Calculated properties

Compound; Symmetry; System; Functional; Remark; Result
(101̄0)-oriented 180° domain wall in Ga₀.₈₁₅Sc₀.₁₈₅N with the wurtzite structure; -; IDB*-type inversion domain wall (zigzag), one random occupation of a 216-site cell; HSE06 on r2SCAN+rVV10 geometries; not checked against measurements; "wall energy 231 mJ/m²; mean ΔEDW,mig (flat wall, single step) 431 mJ/m²"
single rhodium adatom on suspended monolayer PtS₂ (1T polytype) without defects; -; transition state for permeation through the layer; r2SCAN+rVV10; -; "perpendicular distance from the mid-plane of the sheet 0.21 Å; net Bader charge of Rh 0.43 e; local magnetic moment on the Rh atom from Hirshfeld partitioning 0.31 μ_B; N↑ − N↓ 1 μ_B; shortest rhodium–sulfur distance 2.21 Å; shortest rhodium–platinum distance 2.58 Å"
hydroxylated α-cristobalite SiO₂(101) (single silanols, 4.9 OH/nm²); -; "band of the O-H stretch of hydrogen-bonded OH bonded to Si (the lower in wavenumber of 2 such; one mode per cell) at the reacting site after the step O-H* + SiMe2(NMe2)2 → O-SiMe2(NMe2)* + HNMe2, cell covering 1.6 square nanometres"; PBEsol; the product may have lower forms; average bond length for the stretching mode 1.082 Å
Co(0001) with a terrace I density of 1.2 per nm²; -; etch step *Co + *I → CoI(g) (the Co is an adatom, and takes I from the terrace), simulation cell with a 0.84 nm² cross-section parallel to the surface; transition-state theory on RPBE//r2SCAN+rVV10; "not checked against measurements; a higher saddle may lie on the way; the products lie above the transition state"; "log10 of the rate constant of the barrier-crossing step at 25 °C, with k in s⁻¹ 10.4; log10 of the rate constant of the barrier-crossing step at 250 °C, with k in s⁻¹ 11.3; log10 of the rate constant of the barrier-crossing step at 600 °C, with k in s⁻¹ 11.8"
ZnInGaO4; R3m; F on O's site, ordered model, (1 Ga + 3 Zn)-coordinated O site, charge +1, no free-carrier scattering, averaged over directions; PBEsol (partly with r2SCAN force constants) + T-matrix and Boltzmann transport; "the same calculation in r2SCAN missed its lab check on dopants that give free carriers; the defect's scattering is probably a little low; the real, disordered material conducts heat much less well"; n_defect for a 10% reduction in κL at 300 K 6.7e+19 cm⁻³
amorphous indium gallium zinc oxide with an atomic ratio of In:Ga:Zn = 3:1:1; -; mean spectrum of 8 random O atoms, quenched sample no. 2, free of defects, convolved with a 1 eV broadening function, energies calibrated on the observed peak of ZnO; r2SCAN with half a core hole; "not checked against measurements; a learned potential made the glass"; "maximum cross-section σ_max of the 1st of 2 O K-edge absorption peaks 0.93 Mb; X-ray absorption cross-section σ at the 2nd of 2 O K-edge peaks 0.82 Mb"
glassy GaF₃; -; reaction Ga* + 3 F* + 3 SiCl4(g) → Ga vacancy + GaCl3(g) + 3 SiFCl3(g) at a top Ga atom (originally bonded to 5 F), simulation cell with a 1.39 nm² cross-section parallel to the surface; r2SCAN+rVV10; "this method missed its lab check on which materials etch; one site of one small amorphous model"; overall reaction energy, normalized per atom removed 0.33 eV
gaseous OsO2; -; name: osmium dioxide; ωB97X-D3(BJ); -; "distance between the central Os atom and a coordinating O atom 1.681 Å; O–Os–O interatomic angle 134 deg"